Simulation summary

We ran r2SCAN with semicore states on an O atom (bonded to 2 In and 1 Ga at 1.81 to 2.15 Å) in amorphous In-Ga oxide (In:Ga = 2:1) (defect-free, quenched sample 1) (remark: such values missed their lab check; a learned potential made the glass) and found that its ¹⁷O quadrupole coupling C_Q (eQV_zz/h) is 6.15 MHz.